Simulation summary

## Ti-Ag compound Ti₃Ag₄ [I4/mmm], neutral vacant Ag site (next to 9 Ag and 5 Ti), 35 atoms/cell
PBEsol results
density of states within about 0.4 eV of the Fermi level: 0.685 states/eV per atom
spin polarisation near the Fermi level: 6.42 %
net spin moment of the cell: 3.167 μB
largest spin moment on one atom: 0.595 μB

## Sc3In2Al3N8 [P2/m], neutral N interstitial, 32-atom cell, from the pure elements
r²SCAN results
defect formation energy: 3.7 eV

## Zr-Ti-Fe compound ZrTiFe₂ [P4/mmm], (110) facet, 4.3 Å thin film
PBEsol results
density of states within about 0.2 eV of the Fermi level: 1.339 states/eV per atom
spin polarisation near the Fermi level: -45.20 %
largest spin moment on one atom: 1.355 μB

## β-B₃Si, Sn incorporated on the Si sublattice (site 2 of 2), 1 out of 8
HSE06 results
lattice constant a: 8.438 Å
lattice constant b: 12.71 Å
lattice constant c: 6.186 Å
mean distance from the doped site to its 2 nearest neighbours: 2.170 Å
change in volume per atom: 2.516 %

## SrScAgSeTe2 [Cmcm]
HSE06 results
energy of formation: -1.4 eV per atom

## Na₂AcYS₄ (sodium actinium yttrium sulfide) [P2/m], neutral vacant Ac site, 32 atoms/cell
PBEsol results
net spin moment of the cell: 2.999 μB
largest spin moment on one atom: 0.347 μB

## Rh-In compound Rh₅In₆ [Immm], (001) facet, 20.3 Å thin film
PBEsol results
density of states within about 0.2 eV of the Fermi level: 0.455 states/eV per atom

## Fe-Co-Pt-Ni compound Fe₄CoPt₂Ni [P4mm]
PBEsol results
elastic constant C13: 186.8 GPa
elastic constant C33: 301.6 GPa
elastic constant C44: 126.7 GPa
largest spin moment on one atom: 2.854 μB
Poisson's ratio (Hill average): 0.308
longitudinal speed of sound in a polycrystal: 5.331 km/s